Computed values

Fe(110) on MgF2(101) (rutile structure)
functional: r2SCAN+rVV10
film–substrate separation: 2.14 Å

Ir(001) in contact with tetragonal zirconia-type HfO2(001)
functional: r2SCAN+rVV10
film–substrate separation: 1.67 Å

Pt(111) in contact with CaWO4(001)
functional: r2SCAN+rVV10
film–substrate separation: 2.25 Å

Cr(110) in contact with rock salt-type TaN(110)
functional: r2SCAN+rVV10
film–substrate separation: 1.81 Å